| compound | symmetry | system | theory | remark | result |
|---|---|---|---|---|---|
| hydrogenated amorphous silicon carbonitride (SiCN:H) with 39% H (modelled as Si36N22C28H54) | - | one NH3 molecule, at one cell's lowest site, centred 0.33 Å from the nearest atom of the undisturbed glass, closest contact N to Si 1.80 Å | rev-vdW-DF2 on r2SCAN+rVV10 geometries | not checked against measurements; the glass is a bond-switching model; bonds of the glass change | E_sol (vs. free gas, < 0 if bound) -1.03 eV |
| glassy HfO2 | - | one Ar atom, lowest-energy site in one cell, centered 2.34 Å from the nearest atom of the pristine glass, shortest contact Ar–O 2.57 Å | PBE0-D3(BJ) on r2SCAN+rVV10 geometries | not checked against measurements; a learned potential made the glass; bonds of the glass change | E_sol (vs. free gas, < 0 if bound) 1.65 eV |
| RuSi | Pm-3m | interstitial Cl, most stable site, Cl next to 2 Si and 4 Ru, Cl taken from Cl2 gas | r2SCAN+rVV10 on rescaled r2SCAN geometries | not checked against measurements; the small cell strains the interstitial, raising its energy | solution energy E_sol excluding zero-point energy 8.80 eV; ΔE_sol (with r2SCAN ZPE correction) 8.84 eV |
| TiSi2 | Fddd | bound B–vacancy pair, with the vacancy on the Ti site,, B coordinated by 4 Si and 2 Ti, vacancy formation energy included, B referenced to α-rhombohedral boron and removed Ti to elemental Ti | r2SCAN | not checked against measurements | solution energy E_sol excluding zero-point energy 4.46 eV |
| Ni dissolved interstitially in amorphous silicon nitride SiN:H with 20% H | - | q = +3, EF = Eg/2 above the VBM, average of the lowest-energy sites of all cells | PBEsol on r2SCAN geometries | not checked against measurements; the glass is a bond-switching model; charge or spin leaves the guest in some cells; the guest binds to a flaw of the glass in some cells; this method may prefer other sites | solution energy with bulk nickel as the reference state 5.69 eV; solution energy relative to a free Ni atom 0.23 eV |
| Ca interstitial in a-AlN | - | charge state 0, ground-state site in each structural model, averaged over models | PBEsol on r2SCAN geometries | not checked against measurements; a learned potential made the glass | solution energy with bulk calcium as the reference state -0.04 eV; solution energy relative to a free Ca atom -2.14 eV |
| Ru interstitial in a-Zn2SiO4 | - | q = -1, EF = Eg/2 above the VBM, average of the lowest-energy sites of all cells | HSE06 on r2SCAN geometries | not checked against measurements; a learned potential made the glass; charge or spin leaves the guest in some cells; an electronic state is unsure | solution energy relative to a free Ru atom -0.29 eV |
| single In interstitial in silicon-rich amorphous SiN:H with 13% H content | - | charge state 0, ground-state site in each structural model, averaged over models | PBEsol on r2SCAN geometries | not checked against measurements; the glass is a bond-switching model; charge or spin leaves the guest in some cells | solution energy with bulk indium as the reference state 1.65 eV; solution energy relative to a free In atom -1.08 eV |